## BiZrRuO6 (space group P312)
r²SCAN results
formation energy per atom: -1.99 eV per atom